Simulation summary

DFT (r2SCAN) predicts that the N_i–Al_Ga complex in GaN (charge +1, Cs symmetry, local vibrational mode: the 5th highest of 6, in a phonon gap) has a tilt of the defect Al atom's oscillation direction away from the c-axis of 89 deg.